NbNi4Ga4 (P63/mmc) was studied in r2SCAN, where its ΔH_f equals -0.4 eV atom⁻¹.
Within r2SCAN+rVV10, anorpiment (As2S3) (P-1) is found to have a ΔH_f of -0.2 eV atom⁻¹. In experiments on As2S3 (phase not stated), the formation enthalpy is -20 kcal/mol (298 K).